Q: What does AM05 give for YBO2Se (Cmc2_1) (+2.4% axial strain in the [010] direction)?
A: The mean atomic volume is 19.5 Å³ per atom.

Task: estimate the LDA result for Ca2MnI6 (R-3).
Answer: mean atomic volume 34.9 Å³ per atom

Q: What does r2SCAN give for HfTi4N5 (Immm) (-0.5% axial strain in the [010] direction)?
A: The mean atomic volume is 10.0 Å³ per atom.

Q: What does HSE06 give for YNi2Ga2 (Fddd)?
A: The mean atomic volume is 16.7 Å³ per atom.